{"formula": "aqueous conversion of [Ce(C4H4O6)(OH)(H2O)4]⁺ (dodecahedral, singlet, ligand bound by 1 alcohol OH and 2 carboxyl O, protonated at alcohol O and coordinated alcohol O) to [Ce(C4H4O6)(OH)(H2O)4]⁺ (pentagonal bipyramidal, singlet, ligand bound by 1 alcohol O and 1 carboxyl O, protonated at alcohol O and carboxyl O)", "case": "ligand, in any protonation state: L-tartrate", "xc": "ωB97M-V/SMD//B3LYP-D4 with no outer waters", "remark": "not checked against measurements", "standard Gibbs energy change at 25 °C [kJ/mol]": 9.1}
{"formula": "aqueous conversion of [TiO(C9H7NO)(H2O)4]²⁺ (distorted octahedral, singlet, ligand bound by 1 phenolic O, protonated at ring N) to [TiO(C9H7NO)(H2O)3]²⁺ (trigonal bipyramidal, singlet, ligand bound by 1 phenolic O, protonated at ring N)", "case": "balanced by liquid water; ligand, in any protonation state: 8-hydroxyquinolinate", "xc": "PBE0-D3(BJ)/SMD//B3LYP-D4 with no outer waters", "remark": "not checked against measurements", "standard Gibbs energy change at 25 °C [kJ/mol]": 2.0}
{"formula": "aqueous conversion of [Mn(C2H8N2)(OH)(H2O)2]⁺ (distorted trigonal bipyramidal, sextet, ligand bound by 2 amine N) to [Mn(C2H8N2)(OH)(H2O)4]⁺ (octahedral, sextet, ligand bound by 1 amine N)", "case": "balanced by liquid water; ligand, in any protonation state: ethylenediamine", "xc": "PBE0-D3(BJ)/SMD//B3LYP-D4 with no outer waters", "remark": "not checked against measurements", "standard Gibbs energy change at 25 °C [kJ/mol]": 26.9}
{"formula": "the aqueous conversion of [Fe(CN)2(H2O)4]⁺ (octahedral, doublet, ligand bound by 2 C) to [Fe(CN)(HCN)(OH)(H2O)3]⁺ (octahedral, sextet, ligand bound by 1 C and 1 N, protonated at C)", "case": "balanced by liquid water; ligand, in any protonation state: cyanide", "xc": "ωB97M-V/SMD//B3LYP-D4 with no outer waters", "remark": "not checked against measurements", "standard Gibbs energy change at 25 °C [kJ/mol]": -14.5}